{"formula": "amorphous-phase InGaZnO4", "case": "one Ar atom, at one cell's bottleneck, in a ring of 3 Ga, 1 In, 1 Zn and 5 O atoms, centred 1.09 Å from the nearest atom of the undisturbed glass, closest contact Ar to O 2.53 Å, at the transition state", "xc": "r2SCAN+rVV10", "remark": "a learned potential made the glass; bonds of the glass change; a lower path may be missing; the top is approximate, as no saddle converged", "ω_harm of the guest (highest mode, fixed host) [cm-1]": 280, "2nd highest guest harmonic frequency in the frozen-host approximation [cm-1]": 210}
{"formula": "silicon-rich hydrogenated amorphous silicon nitride (SiN:H) with 13% H (modelled as Si52N56H16)", "case": "one NH3 molecule, at one cell's lowest site, centred 2.31 Å from the nearest atom of the undisturbed glass, closest contact N to Si 1.99 Å, at rest", "xc": "r2SCAN+rVV10", "remark": "the glass is a bond-switching model; for the intact gas, which may also react with the glass", "rigid-host harmonic frequency ω of guest mode 7 (in descending order of frequency) [cm-1]": 810, "rigid-host harmonic frequency ω of guest mode 8 (in descending order of frequency) [cm-1]": 750, "rigid-host harmonic frequency ω of guest mode 9 (in descending order of frequency) [cm-1]": 370, "rigid-host harmonic frequency ω of guest mode 10 (in descending order of frequency) [cm-1]": 340, "rigid-host harmonic frequency ω of guest mode 11 (in descending order of frequency) [cm-1]": 290, "rigid-host harmonic frequency ω of guest mode 12 (in descending order of frequency) [cm-1]": 190}
{"formula": "amorphous-phase Ga2O3", "case": "one Ne atom, at one cell's lowest site, centred 2.41 Å from the nearest atom of the undisturbed glass, closest contact Ne to O 2.54 Å, at rest", "xc": "r2SCAN+rVV10", "remark": "a learned potential made the glass", "ω_harm of the guest (highest mode, fixed host) [cm-1]": 200, "2nd highest guest harmonic frequency in the frozen-host approximation [cm-1]": 150, "3rd highest guest harmonic frequency in the frozen-host approximation [cm-1]": 130}
{"formula": "amorphous-phase GeSe2", "case": "one triplet O2 molecule, at one cell's bottleneck, in a ring of 10 Ge and 10 Se atoms, centred 2.5 Å from the nearest atom of the undisturbed glass, closest contact O to Se 2.89 Å, at the transition state", "xc": "r2SCAN+rVV10", "remark": "a learned potential made the glass; the search can miss sites where the gas takes an electron or reacts; the top is approximate, as no saddle converged", "ω_harm of the guest (highest mode, fixed host) [cm-1]": 1570, "2nd highest guest harmonic frequency in the frozen-host approximation [cm-1]": 170, "3rd highest guest harmonic frequency in the frozen-host approximation [cm-1]": 140, "rigid-host harmonic frequency ω of guest mode 4 (in descending order of frequency) [cm-1]": 90, "rigid-host harmonic frequency ω of guest mode 5 (in descending order of frequency) [cm-1]": 80}